DFT results

r²SCAN run on Mg4Hf2TaV2N9 (C2/m) finished: E_f = -1.42 eV/atom
r²SCAN+U run on BiW2O7 (P2/c) finished: E_f = -1.99 eV/atom
r²SCAN run on Nb5CuB3 (Cmcm) finished: E_f = -0.56 eV/atom
r²SCAN+U run on NiF (nickel(I) fluoride) (P42/mmc) finished: E_f = -1.08 eV/atom